Computed values

crystal	case	method	remark	result
gaseous Ru(CO)3(NCMe)	name: (acetonitrile)tricarbonylruthenium	ωB97X-D3(BJ)	-	length of the shortest bond between central Ru and ligand C 1.863 Å; longest centre–ligand distance r_max(Ru–C) 1.909 Å; R_Ru–N 2.089 Å; smallest carbon–ruthenium–carbon angle 90 °; max. bond angle C-Ru-C 140 °; narrowest C–Ru–N angle 92 °
N dangling bond with three Ga back bonds close to the interface of SiO2 on (1-100) GaN	0.8 Å into the GaN from interface 1, total charge 0, reaction: N• + H2 → N-H + H	RPBE	one path at one site in one model; the products have a lower arrangement; not checked against measurements	activation energy for the reverse reaction, Ea,r 0.37 eV; energy of the final state relative to the initial state -0.35 eV
InGaZnO4 with an amorphous structure	Zn atom (neighbours O at 1.86, 1.88 and 1.91 Å; nearest metal Zn at 2.74 Å; 2.52 Å from the defect) at an O vacancy (charge +2; the missing O was bonded to 1 In, 1 Ga and 2 Zn; nearest metals Zn at 1.9 Å, Ga at 2.1 Å, Zn at 2.5 Å, In at 3.0 Å and Ga at 3.1 Å)	LAK ΔSCF on r²SCAN geometries	not checked against measurements; a learned potential made the glass; without the cell's charged background, about 0.2 eV higher per unit of positive charge	Zn 2p XPS binding energy shift vs. the mean over Zn atoms in the defect-free film 1.16 eV
thermal atomic layer deposition of rhodium on Rh(111) from RhCp(cod) followed by CH3CH2I and then H2	doses: 10 Pa for 2 s then 100 Pa for 10 s then 100 Pa for 10 s, with 5 s purges, cod: 1,5-cyclooctadiene	a mean-field microkinetic model on r²SCAN+rVV10//rev-vdW-DF2 (worse than guessing on published processes)	this model missed its lab check; the model has no sink for the precursor's carbon, so any that stays limits growth; no sign that the precursor is stable; the slab's lower magnetic state isn't used	upper bound of the ALD temperature window, 50–400 °C scan 400 °C
vacuum-separated Hf0.5Zr0.5O2 (010) slab containing 2 cation layers and constructed from the monoclinic structure (space group P21/c)	alternating Hf and Zr planes, bare surfaces	one-shot HSE06 on r²SCAN+rVV10 orbitals and geometries	not checked against measurements; it may have no barrier to the lower form; only metastable; the k-mesh can miss a band edge	depth of the valence band maximum below the higher of the two surface vacuum levels 8.31 eV; ionisation energy on the lower-vacuum-level side 8.06 eV; depth of the conduction band minimum below the higher of the two surface vacuum levels 3.53 eV; electron affinity of the surface with the lower vacuum level 3.28 eV; calculated electronic band gap (counting any surface states) 4.78 eV
clean Ru(0001)	ordered monolayer of the amine C4H11N (R-NH2 → RNH2*, R = butyl), 3.97 molecules/nm², 1 per cell	rev-vdW-DF2	this kind of calculation missed its lab check; such tilts were far too large	chain tilt angle from the surface normal 58 °
vacuum-separated HfO2 (101) slab containing 3 cation layers and constructed from the monoclinic structure (space group P21/c)	no adsorbates	r²SCAN+rVV10	not checked against measurements; the film left that phase as it relaxed, and what it became depends on the search	surface excess stress per side of the slab, parallel to the 5.18 Å cell axis (negative if compressive) 1.44 N/m; half the slab's total excess 2D stress perpendicular to the 5.18 Å lattice vector (tensile positive) 0.75 N/m; abs. excess shear stress (per face, along the 5.18 Å cell axis) 0.01 N/m
gas-phase reaction InCl2(O2CH) → InHCl2 + CO2	-	PBE0-D3(BJ)	not checked against measurements	ΔH(298 K) of reaction 67.2 kJ mol⁻¹; reaction entropy at a temperature of 298 K and a pressure of 1 bar 152 J/(mol K)